Crystal, Symmetry, Theory, Result
ordered GeI₀.₅Cl₃.₅, R3, rev-vdW-DF2, formation energy -0.9 eV per atom
Tl₂GeAs₂S₆, P3̄, DFT (r2SCAN), "hole mass in the heaviest direction 2.02 mₑ; holes' distance to the next band at their edge 0.33 eV; electrons' least distance to the next band, among the states near their edge 1.50 eV; holes' least distance to the next band, among the states near their edge 0.13 eV"
Na₃AlF₆, R3, "PBEsol, for one domain at 0 K", size of the longitudinal piezoelectric coefficient d along c 24.7 pC/N
cubic Laves phase NaAu₂, -, DFT (r2SCAN), phonon-limited resistivity at 300 K 11 μΩ cm
Hf₂ON₂, Ibca, DFT (r2SCAN), magnetic moment 0.0 μB per atom
Sc₄SnCN₂, P3m1, DFT (PBEsol), phonon-limited resistivity at 300 K along the best direction 14.07 μΩ cm; ratio of the highest to the lowest resistivity by direction 56.05; resistivity at 300 K of a square wire 8 nm wide 24.9 μΩ cm
Ba₂SbO₄, C2/m, DFT (r2SCAN), density 6.30 g/cm³; energy above competing phases 89 meV/atom; cohesive energy 4.96 eV/atom
ZrNF, R-3m, r²SCAN+rVV10, shear modulus 75.8 GPa; Young's modulus 201 GPa